DFT results

Crystal	Symmetry	System	Method	Remark	Result	experiment
Na<sub>2</sub>Si(PO<sub>4</sub>)<sub>2</sub>	P-3	compare: mixture	DFT (LDA)	-	volume in LDA 11.35 Å³ per atom; formation energy in LDA -2.656 eV per atom	-
La2AlMoO6	P21/c	-	r²SCAN+U	-	largest atomic moment 1.68 μB; magnetisation 0.00 T; lead of parallel spins over the best other order -4 meV per magnetic atom	-
TiFeSb	F-43m	compare: mixture	RPBE against the same mixture relaxed again	-	energy in RPBE above the mixture of its competing phases -36 meV per atom	-
Rh<sub>2</sub>WO<sub>6</sub>	I4/m	-	r²SCAN, with faces that a learned potential relaxed and DFT didn't	-	formation energy of a 5 nm particle, from slabs that a learned potential relaxed and DFT didn't -1.324 eV per atom	-
TaNbSi	Pnma	(210) surface	DFT-r2SCAN	-	adsorption energy of whole CH4 in r2SCAN -0.19 eV	-
Mn(TeO4)(TeO3)	P-3	-	r²SCAN+U+rVV10	-	formation energy -1.10 eV/atom	-
NaRhBi	I4/mmm	face: (0 0 1)	r²SCAN+rVV10	-	mean surface energy of the equilibrium shape 0.56 J/m²; share of the equilibrium shape on its main form of face 52 %; flatness of the equilibrium shape 2.59; elongation of the equilibrium shape 1; sphericity of the equilibrium shape 0.79; formation energy of a 5 nm particle -0.106 eV per atom	-
Ca<sub>11</sub>LaYPd<sub>11</sub>F<sub>72</sub>	P1	-	DFT-r2SCAN	-	density 3.90 g/cm³; energy above competing phases 28 meV/atom; cohesive energy 4.10 eV/atom	-
Ce<sub>2</sub>ZrO<sub>6</sub>	C2/c	-	DFT-r2SCAN	-	density 6.70 g/cm³; energy above competing phases 35 meV/atom; cohesive energy 7.10 eV/atom	-
Y<sub>3</sub>GeN<sub>2</sub>	P6<sub>3</sub>/mmc	-	DFT-r2SCAN	-	density 5.76 g/cm³; energy above competing phases 106 meV/atom; cohesive energy 5.83 eV/atom; states at Fermi level 0.17 per eV per atom	-
TiSn<sub>3</sub>O<sub>5</sub>	Pmc2<sub>1</sub>	-	HSEsol	-	volume 14.9 Å³/atom	-
SrMg<sub>2</sub>N<sub>2</sub>	P6<sub>3</sub>/mmc	-	DFT-HSE06	-	calculated band gap 2.58 eV	-
Y<sub>2</sub>Rh<sub>6</sub>B	Fm-3m	-	DFT-r2SCAN	-	shear modulus 86 GPa; Young's modulus 223 GPa	-
AcNbO4	P2/c	(010) surface	r²SCAN+rVV10	-	ionization potential 6.72 eV	-
Magnéli phase Ti<sub>8</sub>O<sub>15</sub>	-	-	r²SCAN+U	-	formation energy -3.27 eV/atom	formation enthalpy -7105 kJ/mol (298 K)
KSrSiTe<sub>3</sub>	Cmce	-	DFT-r2SCAN	-	volume 38.0 Å³/atom	-
CsBa4Ge3	I4/mcm	-	r²SCAN+rVV10	the magnetic order is undecided	largest atomic moment 0.05 μB; magnetisation 0.01 T	-
Hf2Ru5OsAl4	P-3m1	(11-20) surface	DFT-r2SCAN	-	adsorption energy of whole N2 in r2SCAN -1.24 eV	-
Li<sub>2</sub>ZnF<sub>4</sub>	P4<sub>1</sub>22	-	DFT-r2SCAN	-	volume 10.2 Å³/atom	-
PdPtIn<sub>2</sub> (331)	Fm-3m	-	DFT-r2SCAN	-	surface energy 0.92 J/m2	-
Ca<sub>10</sub>(AsO<sub>4</sub>)<sub>6</sub>(O<sub>2</sub>)	P-3	(10-11)-oriented surface	DFT-r2SCAN	-	surface energy 0.84 J/m2	-
MoCoB	Pnma	-	DFT-r2SCAN	-	magnetic moment 0.00 μB/atom	-
In<sub>4</sub>TeSe<sub>3</sub>	R-3m	-	r²SCAN+rVV10	-	shear modulus 14 GPa; Young's modulus 36 GPa	-
Li3Ni2ZnAs3	Amm2	(100) surface, no spin	r²SCAN+rVV10	-	work function 3.41 eV	-